a-HfO2 slab with 6.7 surface OH per nm², HfCl4 adsorbed on a full inhibitor layer of HCOOH (bound by HCOOH + OH* → CHO2* + H2O; 6.7 per nm²), supercell area of 1.19 nm²
functional: HSE06-D3(BJ)//r2SCAN+rVV10
remark: not checked against measurements; one patch of a glass that a learned potential made
molecular adsorption energy (negative if bound): -1.33 eV

a-SiO2 slab with 4.1 surface OH per nm², tris(methylcyclopentadienyl)yttrium adsorbed, supercell area of 1.45 nm²
functional: rev-vdW-DF2//r2SCAN+rVV10
remark: not checked against measurements; one patch of a glass that a learned potential made; the slab has a lower form
molecular adsorption energy (negative if bound): -1.25 eV